compound & symmetry & system & functional & RPBE adsorption energy of O [eV] \\
\hline
Ta5Ge3 & I4/mcm & (310) surface, slab: large & RPBE & -2.506 \\